Computed values

- In₂Ge₂O₇ (space group Fd3̄m), sulfur-for-oxygen substitution (S_O) (2-fold site), 1 out of 28: r2SCAN meta-GGA substitutional energy 4.05 eV
- Sc₄PtAu₂Zn(112̄0) surface (space group R3̄m), thickness t = 4.7 Å: r2SCAN+SOC (remark: doubtful: it includes the strain energy of another functional's geometry) specific surface energy 1.26 J/m2
- Ta₅Rh₄Pt (space group P4/mmm): vdW-DF3-opt1 average DOS within approximately ±0.2 eV of the Fermi level 0.726 states/eV per atom
- Ba₃FeC₄ (space group P1̄): HSE06 hybrid DFT calculated electronic band gap 0.00 eV
- MgSc₃Ni₂ (space group P4/mmm): r2SCAN meta-GGA volume per atom 18.3 Å3/atom
- Hf2Pd2Cu2InGa (space group P-4m2): HSE06 hybrid DFT average DOS within approximately ±0.4 eV of the Fermi level 0.277 states/eV per atom
- MnNi2S6 (space group C2/m), sheet, 1 layer: DFT-LDA (remark: doubtful: it includes the strain energy of another functional's geometry) formation enthalpy -0.39 eV per atom
- Mn₂AlZn (space group P4/mmm): r2SCAN meta-GGA average DOS within approximately ±0.4 eV of the Fermi level 0.545 states/eV per atom, spin polarisation in the vicinity of the Fermi level -41.33 %, maximum local spin moment 3.245 μ_B, mixing energy relative to MnAl and MnZn in the P4/mmm structure 14.88 meV atom⁻¹
- CaCoPdGe₂ (space group I4̄m2), neutral cobalt vacancy defect (v_Co), 25-atom supercell, elemental reference states: r2SCAN meta-GGA (remark: doubtful) defect formation energy 0.64 eV
- InGa₆As₄Sb₃ (space group P1), neutral antisite antimony on the gallium sublattice (Sb_Ga) (site 2 of 6), 28-atom supercell, elemental reference states: optB88-vdW (remark: doubtful: it includes the strain energy of another functional's geometry) defect formation energy 2.11 eV
- Ca3HfSn2N6 (space group C2/m): r2SCAN meta-GGA average distance between Hf and its 6 nearest neighbours 2.237 Å, average distance between Sn and its 6 nearest neighbours 2.266 Å
- IrNiRhAl4 (space group Amm2): DFT-LDA average DOS within approximately ±0.4 eV of the Fermi level 0.396 states/eV per atom
- YHfSb(0 0 1) surface (space group P4/nmm), thickness t = 8.1 Å: HSE12s calculated electronic band gap 0.00 eV
- MnFeCoPd (space group P4mm), neutral antisite iron on the manganese sublattice (Fe_Mn), 32-atom supercell: DFT (PBEsol) average DOS within approximately ±0.4 eV of the Fermi level 1.202 states/eV per atom, spin polarisation in the vicinity of the Fermi level 9.50 %, net spin magnetic moment per cell 54.29 μ_B, maximum local spin moment 2.810 μ_B
- Ca₂RuRhO₆(1 1 0) surface (space group C2/m), thickness t = 5.9 Å: WC magnetic moment per atom 0.10 μ_B/atom
- SrCaNF(112̄0) surface (space group R3m), thickness t = 7.2 Å: r2SCAN meta-GGA calculated electronic band gap 0.97 eV
- Pt₂Te(112̄0) surface (space group P6₃/mmc), thickness t = 7.8 Å: r2SCAN meta-GGA work function φ 5.00 eV
- BaAuGe₂(1 0 0) surface (space group Cmcm), thickness t = 11.8 Å: TM work function φ 3.39 eV
- hexagonal PdTe, lithium-for-palladium substitution (Li_Pd), 1 out of 16: PET-OMat-S (machine-learned potential) substitutional energy -0.74 eV
- TiVRu (space group I4mm), hafnium-for-titanium substitution (Hf_Ti), 1 out of 9: r2SCAN+SOC average DOS within approximately ±0.4 eV of the Fermi level 0.500 states/eV per atom
- Mg₃Y₃Cu₂Ga (space group P6̄2m): DFT-LDA (remark: doubtful: it includes the strain energy of another functional's geometry) formation enthalpy -0.25 eV per atom
- WTi₂SiC₄ (space group Pm), neutral tungsten vacancy defect (v_W) (site 2 of 2), 32-atom supercell, elemental reference states: r2SCAN meta-GGA defect formation energy 3.25 eV
- Sc₃Au₂Ga₄ (space group C2/m), zinc-for-gallium substitution (Zn_Ga) (next to 1 Au and 2 Ga), 1 out of 16: SevenNet-l3i5 (machine-learned potential) substitutional energy 0.13 eV
- Ti₅WGe₂Si₂ (space group Cmmm): rev-vdW-DF2 (remark: doubtful: it includes the strain energy of another functional's geometry) formation enthalpy -0.36 eV per atom
- NbCuSe₂(112̄0) surface (space group P6₃mc), thickness t = 3.5 Å: HSE06 hybrid DFT (remark: doubtful: it includes the strain energy of another functional's geometry) specific surface energy 0.90 J/m2
- Zr₄NbZn₃ (space group P4/mmm): WC (remark: doubtful: it includes the strain energy of another functional's geometry) formation enthalpy -0.21 eV per atom
- YCoGe₂(0 0 1) surface (space group Cmcm), thickness t = 6.1 Å: HSE06 hybrid DFT average DOS within approximately ±0.2 eV of the Fermi level 0.347 states/eV per atom
- Pt₅InBi (space group P4/mmm), neutral indium vacancy defect (v_In), 28-atom supercell: WC average DOS within approximately ±0.4 eV of the Fermi level 0.564 states/eV per atom
- YCu4Ga6 (space group P-6m2), Si substituting for Ga (12-fold site), 16.7% Si: r2SCAN meta-GGA average DOS within approximately ±0.4 eV of the Fermi level 0.280 states/eV per atom
- CaNbB₄(112̄0) surface (space group P6/mmm), thickness t = 4.6 Å: r2SCAN+D3(BJ) (remark: doubtful) average DOS within approximately ±0.2 eV of the Fermi level 0.254 states/eV per atom
- chalcopyrite MgSiP₂, titanium-for-magnesium substitution (Ti_Mg), 1 out of 8: HSE06 hybrid DFT calculated widest band gap in the vicinity of the Fermi level 1.036 eV, calculated occupied-unoccupied gap 1.036 eV, net spin magnetic moment per cell 2 μ_B, maximum local spin moment 1.466 μ_B [observed: undoped MgSiP2 (chalcopyrite, I-42d): band gap = 2.03 eV (298 K, pseudodirect, E perpendicular to c, photoconductivity)]
- Mg2ZrRh (space group I4/mmm), (100) surface, 4.3 Å film: DFT (PBEsol) work function φ 3.70 eV